Calculated properties

crystal & case & method & remark & log10 of the uptake rate ratio of Ru(0001) to TiO2 at 150 °C & log10 of the uptake rate ratio of Ru(0001) to TiO2 at 250 °C & log10 of the uptake rate ratio of Ru(0001) to TiO2 at 350 °C \\
\hline
pair of bare Ru(0001) and, as its reference, amorphous TiO2 with 4.1 OH/nm² & initial uptake of tetrakis(dimethylamido)titanium after the inhibitor (dimethylamino)trimethylsilane (100 Pa; a layer with a one-molecule gap in each cell wherever it stays), precursor partial pressure 10 Pa & transition-state theory on r2SCAN+rVV10 (no better than guessing on published processes) & this method missed its lab check on sticking probabilities; first steps on ideal surfaces, not a film's selectivity; one patch of a glass that a learned potential made; this approach missed its lab check on selectivity; uptake on Ru(0001) may be too high; uptake on TiO2 may be too high & 0.0 & 0.3 & 1.3 \\